Formula, Symmetry, Case, Functional, Result
ordered In0.5Al0.5P0.5Sb0.5, P2_1/m, biaxially strained by -1% in the (001) plane, HSE12s, atomic volume 22 Å³ per atom
CoNi2In, P4/mmm, -, PBEsol, formation energy 0.1 eV/atom